DFT results

* Hg4Se3S in Amm2, no. 38, -4.5% axial strain along [010] at fixed cross-section: r2SCAN energy relative to the unstrained cell 11.86 meV/atom, uniaxial stress, positive in tension -2.835 GPa
* HfSn3S3Se5 in P3m1, no. 156, +1.5% axial strain along [11-20] at fixed cross-section: rVV10 lowest optical phonon at the zone centre (negative if imaginary) 14.01 cm⁻¹
* MnNi3 in R-3m, no. 166: r2SCAN+rVV10 density of states within about 0.4 eV of the Fermi level 0.625 states/eV per atom, spin polarisation near the Fermi level -26.57 %, largest spin moment on one atom 3.609 μB; vs measured: MnNi3 (Cu3Au type, ordered, Pm-3m): ordered moment 3.18 μB (for Mn, 298 K, neutron diffraction)
* AgRhGeS4 in Imma, no. 74: r2SCAN+rVV10+SOC calculated band gap 1.0 eV